## RuAs (Pnma), -3% uniaxial strain along [001], other dimensions held
DFT (LDA) results
electronic density of states near the Fermi level (within about 0.2 eV): 0.741 states/eV per atom

## HfMoO5 (I4mm)
LAK results
remark: doubtful: it includes the strain energy of another functional's geometry
ΔEf: -2.74 eV atom⁻¹

## Sn2Ge5Se7 (C2/m)
PET-OMAD-S (machine-learned potential) results
ΔEf: -0.29 eV atom⁻¹

## RbNaPb2I6 (P4/mmm)
DFT (LDA) results
mean atomic volume: 46.4 A^3/atom

## ordered Sn0.3125Ge0.6875 (P3m1), at 2 GPa
GFN1-xTB (tight binding) results
mean atomic volume: 26.0 A^3/atom

## Pb3HgSTe3 (P3m1)
PET-OMat-S (machine-learned potential) results
elastic modulus C44: 7.16 GPa

## Ta2Nb4C3 (P-3m1), uniaxial strain ∥ [1-100]: +1.5%
DFT (PBE) results
length of lattice vector a: 3.162 Å
lattice parameter c: 14.90 Å
crystal density: 10.00 g/cm^3
average nearest-neighbor distance ⟨dNN⟩: 2.194 Å
shortest Ta–neighbor distance in the first coordination shell: 2.192 Å
d_max from Ta to its first coordination shell: 2.211 Å

## Rb2Ni2O3F2 (C2/m)
DFT (r2SCAN) results
net magnetization: 0.00 μB per atom